amorphous ternary oxide containing indium and gallium in a mole ratio of 1 to 5, Ga atom (bonded to 4 O; 3.31 Å from the defect) at interstitial H (charge +1; as a hydroxyl; nearest metals Ga at 2.4 Å, Ga at 2.5 Å, In at 2.5 Å, Ga at 2.7 Å and Ga at 3.3 Å) by r²SCAN (remark: not checked against measurements; a learned potential made the glass; without the cell's charged background, about 0.2 eV higher per unit of positive charge; with the core hole its sign may differ) → Ga 1s XPS binding energy shift (initial-state approximation) referenced to the mean of all Ga sites in the defect-free film -0.02 eV, initial-state Ga 1s core-level binding energy shift relative to the same atom in the defect-free structure -0.03 eV
amorphous ternary oxide containing gallium and zinc in a mole ratio of 2 to 1, Ga atom (bonded to 4 O; 4.00 Å from the defect) at interstitial H (charge +1; as a hydroxyl; nearest metals Ga at 2.3 Å, Zn at 2.5 Å, Zn at 2.5 Å, Ga at 2.9 Å and Ga at 3.1 Å) by r²SCAN (remark: not checked against measurements; a learned potential made the glass; without the cell's charged background, about 0.2 eV higher per unit of positive charge; with the core hole its sign may differ) → Ga 1s XPS binding energy shift (initial-state approximation) referenced to the mean of all Ga sites in the defect-free film 0.16 eV, initial-state Ga 1s core-level binding energy shift relative to the same atom in the defect-free structure 0.08 eV